formula; symmetry; functional; remark; result
Ag(001)/Sn-ended SrSnO3(010) interface; -; r2SCAN+rVV10; -; equilibrium interface separation deq 2.10 Å
tetragonal TiAl(110) grown on cubic TiPtGe(110); -; r2SCAN+rVV10; this method failed a lab check: work of separation; interfacial work of separation 3.24 J/m²
Ag/W metal–metal heterointerface; -; r²SCAN; -; "interfacial energy 2.11 J/m²; W_sep 2.34 J/m²"
orthorhombic Ag2SO4(011) grown on cubic GaN(110); -; r2SCAN+rVV10 with HSE06 band edges; -; "VBM of the film relative to the substrate -1.05 eV; CBM of the film relative to the substrate -0.892 eV"
tetragonal TaMoN(001) grown on tetragonal ZnGeP2(110); -; r2SCAN+rVV10; this method failed a lab check: work of separation; interfacial work of separation 1.32 J/m²
Ta3SiN4; Pm-3m; r²SCAN; -; "ρ_calc 12.29 g/cm³; energy relative to competing phases 782 meV/atom; cohesive energy 6.49 eV per atom; density of states at the Fermi level 0.37 per eV per atom"
Fm-3m Pt(100) on Fm-3m CaTe(100); -; r2SCAN+rVV10; -; "shortest interatomic distance across the interface 2.68 Å; interface dipole (ID) 2.22 eV"
cubic RbH(110) grown on cubic MgAl2O4(110), fit 2; -; r2SCAN+rVV10; -; "interfacial work of separation 0.943 J/m²; shortest interatomic distance across the interface 1.68 Å; interface dipole (ID) -1.99 eV"
Fm-3m CdF2(111) on P-3m1 TiS2(0001); -; r2SCAN+rVV10; -; "interfacial work of separation 0.335 J/m²; shortest interatomic distance across the interface 2.82 Å; interface dipole (ID) 0.230 eV"
Fm-3m Ar(100) on P-3m1 MgAl2C2(10-11); -; r2SCAN+rVV10 with HSE06 band edges; -; "VBM of the film relative to the substrate -7.22 eV; CBM of the film relative to the substrate 0.668 eV"
pyrite-type RuSe2(100) grown on rock-salt MgO(100); -; r2SCAN+rVV10; -; "interfacial work of separation 0.453 J/m²; shortest interatomic distance across the interface 2.92 Å; interface dipole (ID) 0.358 eV"
Ge/GaP0.625Sb0.375 heterojunction (substrate: Ge(110)); -; HSE06 + spin-orbit coupling; -; "VBM of the first layer relative to the second layer 0.318 eV; theoretical band gap of the first layer 0.716 eV"